Computed values

r2SCAN+rVV10 gives the reaction N2H4(g) + H* → N2H3* + H2(g) (exchange with a surface group; the molecule's H atom bonds to the surface group's H atom, and the rest of the molecule stays on the surface) at a surface Al atom on AlN(0001) covered with H (3/4 of top-layer atoms capped by H, 1.00 nm² supercell) (remark: its k-points omit Γ, so the gap may be too wide) an E_HOMO − E_vac of the slab before the reaction step of -8.14 eV and a position of the initial slab's lowest empty electronic state relative to E_vac of -4.11 eV.
HSE06 on r2SCAN+rVV10 geometries predicts that Sb-doped wurtzite GaN with Sb on 16.7% of cation sites (no applied stress, one quasirandom Ga40Sb8N48 supercell, lowest-energy route found for polarity inversion of 48 f.u., path unconstrained) (remark: the saddle is unconfirmed) has a calculated bandgap energy (at the transition state) of 0.8 eV.
rev-vdW-DF2 with HSE06 band edges predicts that Ba on Al's site in InAlP2 [P-4m2] (with the pure elements as reservoirs) (remark: not converged with the cell's size; not checked against measurements) has a formation energy with the Fermi level at midgap of 1.49 eV and a thermodynamically stable charge state at E_F = E_VBM + E_g/2 of -1 e.
r²SCAN gives an In atom (bonded to 5 O; 3.83 Å from the defect) at an O vacancy holding one H (charge +1; as H on metal; the missing O was bonded to 1 In and 2 Zn; nearest metals Zn at 1.8 Å, Zn at 1.9 Å, In at 2.4 Å, In at 3.4 Å and Zn at 3.5 Å) in amorphous indium zinc oxide with an atomic In:Zn ratio of 1:1 (remark: not checked against measurements; a learned potential made the glass; without the cell's charged background, about 0.2 eV higher per unit of positive charge; with the core hole its sign may differ) a ΔE_B(In 1s, initial state) with respect to the pristine-film In average of -0.09 eV and a change in the atom's initial-state In 1s binding energy on introducing the defect of 0.00 eV.